adsorbate-free Co (0001) facet, surface Co atom (bonded to 9 Co, and to N and Si of the adsorbate; 0.2 Å above the adsorbate-free surface's top heavy atom; one of 2 alike) beside reacted SiH(NMe2)3 (split into C6H18N3Si (on Co) and H (on Co)), areal coverage of 1.19 per square nanometer; PBEsol ΔSCF on r2SCAN+rVV10 geometries (remark: its lab check passed, but had no case like this; other products may be lower; about the mean of a spin-split line); core-level Co 2p3/2 binding-energy shift (relative to the substrate's own line) -0.08 eV
pristine CoSi2(111) terminated by a complete Si–Co–Si triple layer, surface Co atom (bonded to H and 7 Si, and to C of the adsorbate; 0.4 Å below the adsorbate-free surface's top heavy atom) beside intact adsorbed MgCp2, areal coverage of 0.91 per square nanometer; PBEsol ΔSCF on r2SCAN+rVV10 geometries (remark: its lab check passed, but had no case like this; partly dissociated, with a bond stretched by over 18%); core-level Co 2p3/2 binding-energy shift (relative to the substrate's own line) -0.09 eV